Computed values

crystal, space group, functional, net magnetization [μB/atom]
Li2MgThS4, I-42m, r2SCAN, 0.00
NaSnBi3, P21/m, r2SCAN, 0.00
SrRh2O4, Pnma, r2SCAN, 0.00
La2AuGe3, P-6m2, r2SCAN, 0.00
VO, Pbcm, r2SCAN, 0.00
TiV2C3, Immm, r2SCAN, 0.00
YPtSi3, I4mm, r2SCAN, 0.00
Rb3Cu2MgF9, Cmcm, r2SCAN, 0.00